{"formula": "the reaction HCOOH* → HCO* + OH* on Mo(110) precovered with 1.7 C6H6 per nm²", "case": "1.75 nm² cell", "xc": "rev-vdW-DF2", "remark": "this method missed its lab check on clean surfaces' barriers; the clean surface's cell may differ in width", "E_TS(covered) − E_TS(clean), both relative to the gas phase [eV]": -0.09}
{"formula": "reaction Ru(C2H5)Cp(CO)2* → RuCp(CO)2* + C2H5* on Ru(10-15) precovered with 1.8 (Cp) per nm²", "case": "lateral cell area: 1.69 nm²", "xc": "RPBE//rev-vdW-DF2", "remark": "the barrier may be far too high, as the path may not begin at the reactant's lowest pose; it binds differently on the clean surface", "E_TS(covered) − E_TS(clean), both relative to the gas phase [eV]": 0.47}
{"formula": "reaction Rh(C2H4)2(acac)* → Rh(C2H4)(acac)* + C2H4* on Rh(111) precovered with 10.2 O per nm²", "case": "1.57 nm² cell, acac: acetylacetonate", "xc": "optB88-vdW//rev-vdW-DF2", "remark": "the same calculation in rev-vdW-DF2 missed its lab check on clean surfaces' barriers; it binds differently on the clean surface; the clean surface's value is doubtful", "E_TS(covered) − E_TS(clean), both relative to the gas phase [eV]": 1.26}
{"formula": "Ir(CH2CHCH2)3* → Ir(CH2CHCH2)2* + CH2CHCH2* on Ir(111) precovered with 7.4 O atoms/nm²", "case": "lateral cell area: 1.61 nm²", "xc": "rev-vdW-DF2", "remark": "this method missed its lab check on clean surfaces' barriers; it binds differently on the clean surface; the clean surface's value is doubtful", "E_TS(covered) − E_TS(clean), both relative to the gas phase [eV]": 0.22}